DFT results

PBE run on YCo2NiSn2 (space group P-62m) finished: lattice constant a = 9.196 Å, lattice constant c = 4.268 Å
PBE run on Mn3Ni3AsP2 (space group P-6, #174) (remark: not the ground state) finished: lattice constant a = 5.958 Å, lattice constant c = 3.491 Å, density = 7.392 g/cm³, mean distance to the nearest neighbour = 2.295 Å
MACE-MPA-0+D3(BJ) (machine-learned potential) run on BiSb3SeTe5 (space group Cm, #8), +2.4% (100) biaxial strain, out-of-plane dimension fixed finished: energy relative to the unstrained cell = 9.774 meV/atom, mean in-plane stress, positive in tension = 1.991 GPa
LDA run on CrGe2S3 (space group Immm, #71) finished: net moment = 0.67 μB/atom
PBEsol run on antiferrodistortive SrTiO3, applied [110]–[001] shear of +4.5% (remark: doubtful) finished: hole mass (harmonic mean over directions) = 1.428 m_e
PBE run on Ru3PtTiSi5 (space group P4mm, #99) finished: calculated band gap = 0.00 eV
r2SCAN run on Sn2SiGeO8 (space group P1, #1), under biaxial strain of -1.6% in the (010) plane finished: calculated band gap = 3.26 eV
HSE06@PBE run on InGaS2 (space group P-3m1) finished: calculated smallest direct gap = 1.690 eV
r2SCAN run on GeSi5 (space group P-6m2) finished: lattice constant a = 3.854 Å, lattice constant c = 19.12 Å, density = 2.878 g/cm³, mean distance to the nearest neighbour = 2.364 Å
AM05 run on cubic perovskite SrZrO3, under biaxial strain of +3% in the (111) plane finished: calculated band gap = 2.86 eV
MACE-MPA-0 (machine-learned potential) run on Fe2CoNi (space group P4/mmm, #123), under biaxial strain of -1% in the (001) plane finished: volume = 11.7 Å³/atom
r²SCAN+rVV10 run on AlB2N2Sb (space group Cm) finished: hole mass (harmonic mean over directions) = 0.404 m_e